Formula; Space group; Theory; Result
cubic InZn2; Fd-3m, #227; r²SCAN; volume 18.1 Å³/atom
monoclinic NbO5Sb; C2/c, #15; r²SCAN; calculated band gap 2.72 eV